Computed values

crystal & system & method & remark & quadrupole coupling C_Q of ¹⁷O [MHz] & field-gradient asymmetry η \\
\hline
a-InGaZnO$_4$ (cooling rate 3 K/ps) & O atom (bonded to 3 In; 2.80 Å from the defect) at an O vacancy holding two H (charge 0; as two H on metals; the missing O was bonded to 2 In and 1 Ga; nearest metals Ga at 1.9 Å, In at 2.0 Å, In at 2.5 Å, Zn at 3.1 Å and Ga at 3.4 Å) & r²SCAN & such values missed their lab check; a learned potential made the glass & 3.65 & 0.49 \\